Calculations on germanium replacing aluminum next to germanium replacing aluminum (GeAl–GeAl) in wurtzite AlN (charge -1, spin 1/2, about Cs symmetry, nucleus: N with 3 Al at 1.86 to 1.89 Å and 1 Ge at 2.03 Å, 4.34 Å from the atom with the most spin, mean of 2 alike) with DD-PBE0 on HSE06 geometries (remark: this charge is never the stable one) yield a ¹⁴N isotropic hyperfine coupling constant of 18.8 MHz, a ¹⁴N anisotropic hyperfine constant b (A∥ = a + 2b) of 1.85 MHz, a ¹⁴N nuclear quadrupole coupling constant of 1.18 MHz and a Voronoi spin population of the atom of 0.040 electrons.

With r2SCAN on HSE06 geometries, we obtain for fluorine replacing nitrogen next to boron replacing gallium (FN–BGa) in alpha-GaN (charge +1, spin 1/2, about C1 symmetry, nucleus: N with 4 Ga at 1.94 to 1.96 Å, 1.96 Å from the atom with the most spin) (remark: this charge is never the stable one; in a test radical the isotropic part was over 25% off the all-electron value) a ¹⁴N isotropic hyperfine coupling constant of 25.5 MHz and a ¹⁴N anisotropic hyperfine constant b (A∥ = a + 2b) of 2.25 MHz.

Calculations on selenium replacing nitrogen (SeN) in β-Si3N4 (P6_3/m) (charge -2, spin 1/2, on the N site with 3 Si at a mean 1.74 Å, about C1 symmetry, nucleus: N with 3 Si at 1.71 to 1.79 Å, 1.79 Å from the atom with the most spin) with PBEsol on HSE06 geometries (remark: this charge is never the stable one) yield a ¹⁴N isotropic hyperfine coupling constant of 37.5 MHz, a ¹⁴N anisotropic hyperfine constant b (A∥ = a + 2b) of 2.73 MHz, a ¹⁴N nuclear quadrupole coupling constant of -2.22 MHz and a Voronoi spin population of the atom of 0.068 electrons.

With DD-PBE0 on HSE06 geometries, we obtain for silicon replacing boron next to silicon replacing boron (SiB–SiB) in c-BN (charge +1, spin 1/2, about C2v symmetry, nucleus: N with 4 B at 1.53 to 1.57 Å, 3.92 Å from the atom with the most spin, mean of 2 alike) a ¹⁴N isotropic hyperfine coupling constant of 6.89 MHz, a ¹⁴N anisotropic hyperfine constant b (A∥ = a + 2b) of 0.30 MHz, a ¹⁴N nuclear quadrupole coupling constant of -0.27 MHz and a Voronoi spin population of the atom of 0.006 electrons.

With DD-PBE0 on HSE06 geometries, we obtain for nitrogen replacing oxygen next to aluminum replacing zirconium (NO–AlZr) in ordered Hf0.5Zr0.5O2 (Pc) (polar orthorhombic phase, Hf and Zr in alternate (001) planes, charge +3, spin 1/2, on the O site with 1 Hf and 2 Zr at a mean 2.11 Å, about C1 symmetry, nucleus: N with 2 O at 1.32 to 1.35 Å and 1 Al at 1.94 Å, part of the defect and with the most spin) a ¹⁴N isotropic hyperfine coupling constant of 41.1 MHz, a ¹⁴N anisotropic hyperfine constant b (A∥ = a + 2b) of 34.9 MHz, a ¹⁴N nuclear quadrupole coupling constant of 4.80 MHz and a Voronoi spin population of the atom of 0.573 electrons.